{"compound": "InPSe2S2", "space_group": "P1, #1", "system": "absolute temperature 600 K", "method": "r²SCAN+rVV10", "frequency below which heat is carried in 100 nm grains (50%) [cm-1]": 36, "frequency below which heat is carried in 100 nm grains (90%) [cm-1]": 56}
{"compound": "potassium dithiomolybdate", "space_group": "C2/c, #15", "system": "absolute temperature 300 K", "method": "r²SCAN+rVV10", "frequency below which heat is carried in 100 nm grains (50%) [cm-1]": 44, "frequency below which heat is carried in 100 nm grains (90%) [cm-1]": 119}
{"compound": "Sc2Te3", "space_group": "P-31c", "system": "at 600 K", "method": "r²SCAN+rVV10", "frequency below which heat is carried in 100 nm grains (50%) [cm-1]": 43, "frequency below which heat is carried in 100 nm grains (90%) [cm-1]": 90}
{"compound": "magnesium gallium selenide", "space_group": "R-3m, #166", "system": "absolute temperature 300 K", "method": "r²SCAN+rVV10", "frequency below which heat is carried in 100 nm grains (50%) [cm-1]": 67, "frequency below which heat is carried in 100 nm grains (90%) [cm-1]": 111}
{"compound": "pentalithium gallate", "space_group": "Pbca, #61", "system": "absolute temperature 300 K", "method": "r2SCAN", "frequency below which heat is carried in 100 nm grains (50%) [cm-1]": 83, "frequency below which heat is carried in 100 nm grains (90%) [cm-1]": 142}
{"compound": "LiLa2VO6", "space_group": "P-1, #2", "system": "absolute temperature 300 K", "method": "r2SCAN", "frequency below which heat is carried in 100 nm grains (50%) [cm-1]": 76, "frequency below which heat is carried in 100 nm grains (90%) [cm-1]": 349}
{"compound": "HfPN3", "space_group": "C2/c, #15", "system": "absolute temperature 600 K", "method": "r2SCAN", "frequency below which heat is carried in 100 nm grains (50%) [cm-1]": 115, "frequency below which heat is carried in 100 nm grains (90%) [cm-1]": 588}
{"compound": "K2MnNb6Cl18", "space_group": "R-3, #148", "system": "absolute temperature 300 K", "method": "r²SCAN+U", "frequency below which heat is carried in 100 nm grains (50%) [cm-1]": 31, "frequency below which heat is carried in 100 nm grains (90%) [cm-1]": 154}
{"compound": "RbMgBO3", "space_group": "P2_13, #198", "system": "absolute temperature 300 K", "method": "r2SCAN", "frequency below which heat is carried in 100 nm grains (50%) [cm-1]": 51, "frequency below which heat is carried in 100 nm grains (90%) [cm-1]": 181}
{"compound": "SrCr2SnO6", "space_group": "R3, #146", "system": "absolute temperature 600 K", "method": "r²SCAN+U", "frequency below which heat is carried in 100 nm grains (50%) [cm-1]": 75, "frequency below which heat is carried in 100 nm grains (90%) [cm-1]": 216}
{"compound": "HfGeTe4", "space_group": "Cmc2_1, #36", "system": "absolute temperature 600 K", "method": "r²SCAN+rVV10", "frequency below which heat is carried in 100 nm grains (50%) [cm-1]": 38, "frequency below which heat is carried in 100 nm grains (90%) [cm-1]": 81}
{"compound": "Mn2VO5", "space_group": "C2/c, #15", "system": "absolute temperature 600 K", "method": "r²SCAN+U", "frequency below which heat is carried in 100 nm grains (50%) [cm-1]": 99, "frequency below which heat is carried in 100 nm grains (90%) [cm-1]": 370}
{"compound": "BaCoTeO6", "space_group": "C2, #5", "system": "absolute temperature 300 K", "method": "r²SCAN+U", "frequency below which heat is carried in 100 nm grains (50%) [cm-1]": 71, "frequency below which heat is carried in 100 nm grains (90%) [cm-1]": 233}
{"compound": "CuCdAlS3", "space_group": "Cm, #8", "system": "absolute temperature 600 K", "method": "r2SCAN", "frequency below which heat is carried in 100 nm grains (50%) [cm-1]": 43, "frequency below which heat is carried in 100 nm grains (90%) [cm-1]": 166}
{"compound": "TiGe2O6", "space_group": "C2/c, #15", "system": "absolute temperature 300 K", "method": "r2SCAN", "frequency below which heat is carried in 100 nm grains (50%) [cm-1]": 98, "frequency below which heat is carried in 100 nm grains (90%) [cm-1]": 306}
{"compound": "calcium heptafluorotantalate", "space_group": "P2_1/m, #11", "system": "absolute temperature 300 K", "method": "r2SCAN", "frequency below which heat is carried in 100 nm grains (50%) [cm-1]": 62, "frequency below which heat is carried in 100 nm grains (90%) [cm-1]": 510}
{"compound": "HZO", "space_group": "I4_1/a, #88", "system": "absolute temperature 300 K", "method": "r2SCAN", "frequency below which heat is carried in 100 nm grains (50%) [cm-1]": 205, "frequency below which heat is carried in 100 nm grains (90%) [cm-1]": 514}
{"compound": "RbCuMnTe2", "space_group": "I-4m2", "system": "at 300 K", "method": "r²SCAN+rVV10", "frequency below which heat is carried in 100 nm grains (50%) [cm-1]": 38, "frequency below which heat is carried in 100 nm grains (90%) [cm-1]": 71}
{"compound": "SiSeS", "space_group": "Ima2, #46", "system": "absolute temperature 600 K", "method": "r²SCAN+rVV10", "frequency below which heat is carried in 100 nm grains (50%) [cm-1]": 80, "frequency below which heat is carried in 100 nm grains (90%) [cm-1]": 256}
{"compound": "Cs2S", "space_group": "Pnma", "system": "at 300 K", "method": "r²SCAN+rVV10", "frequency below which heat is carried in 100 nm grains (50%) [cm-1]": 28, "frequency below which heat is carried in 100 nm grains (90%) [cm-1]": 76}
{"compound": "CrTeS", "space_group": "F-43m", "system": "at 300 K", "method": "r2SCAN", "frequency below which heat is carried in 100 nm grains (50%) [cm-1]": 32, "frequency below which heat is carried in 100 nm grains (90%) [cm-1]": 85}
{"compound": "Cu2CdO4", "space_group": "I41/a", "system": "at 300 K", "method": "r2SCAN", "frequency below which heat is carried in 100 nm grains (50%) [cm-1]": 77, "frequency below which heat is carried in 100 nm grains (90%) [cm-1]": 224}
{"compound": "Y2GeO5", "space_group": "C2/c", "system": "at 300 K", "method": "r2SCAN", "frequency below which heat is carried in 100 nm grains (50%) [cm-1]": 67, "frequency below which heat is carried in 100 nm grains (90%) [cm-1]": 229}
{"compound": "LiInSi2O6 clinopyroxene", "system": "absolute temperature 300 K", "method": "r2SCAN", "frequency below which heat is carried in 100 nm grains (50%) [cm-1]": 93, "frequency below which heat is carried in 100 nm grains (90%) [cm-1]": 284}